* Ca2HfIr3 [P63/mmc], W substituting for Hf, 16.7% W: r2SCAN-L electronic density of states near the Fermi level (within about 0.4 eV) 0.632 states/eV per atom
* HfTa3Si2 [Fmm2], neutral C interstitial, 36-atom cell: DFT (r2SCAN) largest displacement of a host atom 0.337 Å
* SnTiO3 [P21/m], (010) surface, 3.7 Å film: SevenNet-l3i5 (machine-learned potential) surface energy 0.26 J m⁻²
* Mo2Se6V [Cm, no. 8]: rVV10 unit-cell edge length a 12.94 Å, unit cell dimension b 3.365 Å, lattice parameter c 10.07 Å, volumetric mass density 6.300 g cm⁻³, mean distance to the closest neighbouring atom 2.539 Å, β (conventional cell) 120.5 °
* Ag2Pd9Pt [P4/mmm, no. 123], Mg substitutional on Ag, 1/4 substitution: DFT (r2SCAN) electronic density of states near the Fermi level (within about 0.4 eV) 1.205 states/eV per atom
* Al2AsBP2 [I-4m2, no. 119]: mBEEF (remark: doubtful: it includes the strain energy of another functional's geometry) ΔH_f -0.36 eV per atom
* CaGa4 [I4/mmm, no. 139]: r2SCAN+D3(BJ)-ATM calculated E_gap 0.00 eV
* Ba3O8Sr3Ti [C2/m, no. 12]: SevenNet-l3i5+D3(BJ) (machine-learned potential) bulk modulus B 82 GPa
* HgSTe4Zn4(11-20) slab [R3m, no. 160], 6.4 Å thin film: DFT (LDA) E_vac − E_CBM 3.86 eV
* FH3Zr4 [I-42m, no. 121]: DFT (r2SCAN) V/N 13.9 Å³/atom
* Bi4Ta2O11 [P-1]: DFT (LDA) (remark: doubtful: it includes the strain energy of another functional's geometry) ΔH_f -2.25 eV per atom
* GeSi7 [Cm]: DFT (LDA) calculated largest E_g near the Fermi energy 0.419 eV, calculated HOMO-LUMO gap 0.419 eV
* ScAuSnS2Se [Cmcm], Ag substituting for Au, 1 in 6: vdW-DF3-opt1 (remark: doubtful: it includes the strain energy of another functional's geometry) substitution energy 0.00 eV
* Ga3Mg2Ru [R-3m, no. 166], Al substitutional on Ga, 1/12 substitution: SevenNet-0 (machine-learned potential) substitution energy -0.10 eV
* F8NiPd2(100) slab [C2/m, no. 12], 4.5 Å thin film: LDA+SOC (remark: not the ground state; doubtful: it includes the strain energy of another functional's geometry) surface energy 0.88 J m⁻²
* As3CsMg4 [P4/mmm, no. 123], S substitutional on As (8-fold site), 1/12 substitution: DFT (LDA) (remark: doubtful: it includes the strain energy of another functional's geometry) substitution energy -0.14 eV